Computed values

Crystal & Symmetry & System & Method & Remark & Energy of formation [eV] \\
\hline
gallium(III) nitride & P4$_2$/mnm & neutral V$_{\mathrm{N}}$ defect, 32-atom host supercell, Ga-rich regime & SOGGA11 & doubtful: it includes the strain energy of another functional's geometry & 2.5 \\
ordered MgZr$_{0.5}$Ti$_{0.5}$N$_2$ & P2/m & neutral V$_{\mathrm{N}}$ defect (next to 3 Mg, 1 Ti and 2 Zr), 48-atom host supercell, chemical potentials taken from the elemental phases & DFT-LDA & doubtful: it includes the strain energy of another functional's geometry & 3.4 \\
SnAl$_3$Hf$_{12}$ & P4/mmm & neutral V$_{\mathrm{Hf}}$ defect (site 4 of 5), 32-atom host supercell, chemical potentials taken from the elemental phases & PET-OMat-S (machine-learned potential) & - & 2.1 \\
Li4Fe3CoO8 & C2/m & neutral Li-on-Fe antisite (site 2 of 2), 32-atom cell, from the pure elements & DFT (PBEsol) & doubtful: the cells may be in different spin or electronic states, so their differences needn't come from the stated change & -2.4 \\
InAuTe$_2$ & Pbcn & neutral V$_{\mathrm{In}}$ defect, 32-atom host supercell, chemical potentials taken from the elemental phases & r²SCAN+rVV10+SOC & doubtful: it includes the strain energy of another functional's geometry & 2.5 \\
In$_5$RhSc & P4/mmm & neutral V$_{\mathrm{Rh}}$ defect, 28-atom host supercell, chemical potentials taken from the elemental phases & r2SCAN meta-GGA & - & 1.8 \\
Sn$_5$In$_4$ & I4/mmm & neutral V$_{\mathrm{Sn}}$ defect (next to 6 In and 6 Sn), 27-atom host supercell, In-rich regime & BEEF-vdW & doubtful: it includes the strain energy of another functional's geometry & 0.2 \\
TaW4Mo3 & Pmmm & neutral W vacancy (next to 4 Mo and 4 Ta), 32-atom cell, from the pure elements & DFT (PBEsol) & - & 3.4 \\
Mo$_2$NbSe$_4$Te$_2$ & - & neutral Te$_{\mathrm{Se}}$ defect (next to 2 Mo and 1 Nb) in a sheet, 27-atom host supercell, chemical potentials taken from the elemental phases & r²SCAN+SOC & doubtful: it includes the strain energy of another functional's geometry & 0.6 \\
Si$_6$CGe$_5$ & P1 & neutral C$_{\mathrm{Ge}}$ defect (site 3 of 3), 36-atom host supercell, chemical potentials taken from the elemental phases & optB88-vdW & doubtful: it includes the strain energy of another functional's geometry & 0.7 \\
CoNi2InSb & P-6m2 & neutral Ni-on-Sb antisite, 30-atom cell, from the pure elements & DFT (PBEsol) & - & 1.9 \\
ZnCd$_6$Te$_7$ & R3m & neutral O$_{\mathrm{i}}$ defect, 42-atom host supercell, chemical potentials taken from the elemental phases & HSE06 hybrid DFT & - & -0.5 \\
PtIr$_5$Mo$_2$ & Amm2 & neutral V$_{\mathrm{Ir}}$ defect (site 2 of 3), 32-atom host supercell, chemical potentials taken from the elemental phases & DFT (PBEsol) & - & 2.2 \\
InAuLaSr & F-43m & neutral V$_{\mathrm{In}}$ defect, 32-atom host supercell, chemical potentials taken from the elemental phases & PET-OMAD-S (machine-learned potential) & - & 0.7 \\
InAlPAs & P-4m2 & neutral Al-on-P antisite, 32-atom cell, from the pure elements & MS-B86bl & doubtful & 3.2 \\
Ga$_4$Eu & I4/mmm & neutral Ga$_{\mathrm{Eu}}$ defect, 25-atom host supercell, Ga-rich regime & r2SCAN meta-GGA & - & 0.7 \\
HfTi4C2N3 & R3m & neutral C vacancy (next to 6 Ti), 40-atom cell, from the pure elements & PET-OMat-S (machine-learned potential) & - & 1.0 \\
In$_2$Hf & P4/mmm & neutral C$_{\mathrm{i}}$ defect, 24-atom host supercell, Hf-rich regime & r2SCAN meta-GGA & - & -0.4 \\
CrSr$_2$BaF$_8$ & P-1 & neutral Cu$_{\mathrm{i}}$ defect, 36-atom host supercell, chemical potentials taken from the elemental phases & r2SCAN meta-GGA & - & 3.0 \\
BaAu$_2$GeSn & P4/nmm & neutral V$_{\mathrm{Ge}}$ defect, 30-atom host supercell, chemical potentials taken from the elemental phases & DFT (PBEsol) & - & 1.6 \\
ordered BeZn$_2$Se$_{0.5}$Te$_{2.5}$ & Cm & neutral Se$_{\mathrm{Te}}$ defect (site 2 of 5), 36-atom host supercell, chemical potentials taken from the elemental phases & PET-OMAD-S (machine-learned potential) & - & -0.6 \\
YPt5As & P4/mmm & neutral Y vacancy, 28-atom cell, from the pure elements & rev-vdW-DF2 & doubtful: it includes the strain energy of another functional's geometry & 5.5 \\
Ga4Al4P5As3 & Pmm2 & neutral As interstitial, 32-atom cell, from the pure elements & optPBE-vdW & doubtful: it includes the strain energy of another functional's geometry & 3.8 \\
Ni$_5$PtGeSi$_5$ & Pm & neutral Pt$_{\mathrm{Ni}}$ defect (next to 1 Ge and 5 Si), 24-atom host supercell, chemical potentials taken from the elemental phases & MACE-MPA-0 (machine-learned potential) & - & -0.1 \\